Formula  Space group  Method  Bulk modulus B$_0$ [GPa]
Pd$_3$Pt$_5$  Amm2  r2SCAN  234
GaAlNAs  Cc  PBEsol  116
AlAsSiS  P3m1  MACE-MPA-0+D3(BJ) (machine-learned potential)  38
AuAg2In  Pmmm  PET-MAD-S 1.6 (machine-learned potential)  79
Ru$_5$Ir  P-62m  HSE06  375
Ag$_2$ZnGeTe$_4$  I-42m  PBEsol  49
Cu$_2$CaGeS$_4$  I-42m  PBEsol  67
InGa4AlNP5  Cm  PBEsol  90
Ca2CdCuGa6  C222  HSE06  61
BeAlGaTe3Se  P1  B3LYP+SOC  36
HfMg$_5$  Cmmm  HSE06  48
YScIn$_2$N$_4$  R-3m  PBEsol  183